## hexagonal BN, nearest-neighbor B_N–B_N pair, at the measured lattice, charge -1, spin 1/2, about Cs symmetry, nucleus: B with 4 B at 1.56 to 1.82 Å, part of the defect and with the most spin, mean of 2 alike
r²SCAN on HSE06 geometries results
remark: in a test radical the isotropic part was over 25% off the all-electron value
isotropic hyperfine parameter a for ¹¹B: 8.42 MHz
A_dip(¹¹B) (A∥ = A_iso + 2A_dip): 13.8 MHz